Computed values

DFT (r2SCAN) predicts that a Ga atom (bonded to 4 O; 3.59 Å from the defect) at interstitial H (charge -1; as a hydroxyl; nearest metals Zn at 2.4 Å, In at 2.6 Å, In at 3.0 Å, Ga at 3.2 Å and Ga at 3.2 Å) in amorphous InGaZnO4 of low density (5.24 g/cm³) (remark: such values missed their lab check; a learned potential made the glass; metals trap two of the electrons, and in HSE06 such forms are almost never as stable as charge +1; includes a lasting rearrangement of the glass) has a ⁷¹Ga QCC (C_Q) of 19.6 MHz and a quadrupole asymmetry parameter η of 0.22.